Calculated properties

- Sc2CS (P6_3/mmc), substitutional arsenic on the sulfur site, 1 of 8 replaced: MS-B86bl (remark: doubtful: it includes the strain energy of another functional's geometry) substitution energy 2.58 eV
- ScRhAu2 (P4/mmm), substitutional tungsten on the scandium site, 1 of 8 replaced: r2SCAN+SOC (remark: doubtful: it includes the strain energy of another functional's geometry) substitution energy 5.13 eV
- GaAlB2As4 (Amm2), In substituting for Al, 1 in 4: r2SCAN+rVV10 (remark: doubtful: it includes the strain energy of another functional's geometry) substitution energy 1.10 eV
- NbSn4S8Se2 (P-3m1), substitutional antimony on the tin site (next to 3 S and 3 Se), 1 of 16 replaced: SG4 (remark: doubtful: it includes the strain energy of another functional's geometry) substitution energy 0.87 eV
- Sn3PtS5Se3 (Pm), substitutional chlorine on the sulfur site (site 1 of 5), 1 of 10 replaced: PET-OMat-S+D3(BJ) (machine-learned potential) substitution energy -0.54 eV
- β-Na2ThF6, substitutional sulfur on the fluorine site (3-fold site), 1 of 18 replaced: r2SCAN+D3(BJ)-ATM substitution energy 5.59 eV
- Sr3Pt4Al4 (I-42m), substitutional zinc on the aluminum site, 1 of 12 replaced: r²SCAN substitution energy 0.67 eV
- Ba3GeO5 (P-43m), substitutional cesium on the barium site, 1 of 12 replaced: PET-OMat-S (machine-learned potential) substitution energy 3.30 eV
- HgZn3Se4 (P3m1), Ga substituting for Hg, 1 in 4: GGA-PBEsol substitution energy -0.08 eV
- scheelite-type BaWO4 (I4_1/a), substitutional nickel on the tungsten site, 1 of 8 replaced: HSE substitution energy 11.41 eV
- K7NbAs4 (Pmn21), Rb substituting for K (3-fold site), 1 in 14: r2SCAN+D3(BJ)-ATM (remark: doubtful: it includes the strain energy of another functional's geometry) substitution energy 0.04 eV
- wadsleyite (Mg2SiO4) (Imma), Ga substituting for Si, 1 in 4: r²SCAN substitution energy 5.15 eV
- ZrTiSeTe3 (Pm), In substituting for Ti, 1 in 4: DFT-LDA (remark: doubtful: it includes the strain energy of another functional's geometry) substitution energy 2.30 eV
- Mg2Zn3Se2Te3 (Cm), Cu substituting for Zn (site 1 of 3), 1 in 9: r2SCAN+D3(BJ)-ATM substitution energy 1.30 eV
- LaIr2SnGe (Cmme), substitutional platinum on the iridium site (5-fold site), 1 of 12 replaced: r²SCAN substitution energy -0.77 eV
- D022 VPt3, substitutional iridium on the platinum site (site 2 of 2), 1 of 24 replaced: GGA-PBEsol substitution energy 0.25 eV
- UAu2Sn (R-3m), substitutional lead on the tin site, 1 of 8 replaced: DFT-LDA (remark: doubtful: it includes the strain energy of another functional's geometry) substitution energy 0.58 eV
- AsP, Zn substituting for As in a sheet, 1 in 16: r²SCAN substitution energy 1.03 eV
- Zr3Au2Al (Fd-3m), Li substituting for Au, 1 in 8: r2SCAN+D3(BJ) (remark: doubtful) substitution energy 1.17 eV
- Pd2Se3 (R-3c), substitutional tellurium on the selenium site, 1 of 24 replaced: r2SCAN+SOC (remark: doubtful: it includes the strain energy of another functional's geometry) substitution energy 0.11 eV
- L12 TiAl3 (Pm-3m), substitutional magnesium on the titanium site, 1 of 8 replaced: WC (remark: doubtful: it includes the strain energy of another functional's geometry) substitution energy 1.72 eV
- LaCr4Al8 (C2/m), Si substituting for Al (14-fold site), 1 in 16: PET-OMat-S (machine-learned potential) substitution energy -0.01 eV
- NbSiSe (P4/nmm), Ga substituting for Si, 1 in 8: DFT-LDA (remark: doubtful: it includes the strain energy of another functional's geometry) substitution energy 0.44 eV
- Sn2S3Se (P3m1), substitutional tellurium on the sulfur site (site 4 of 6), 1 of 18 replaced: rev-vdW-DF2 substitution energy 0.82 eV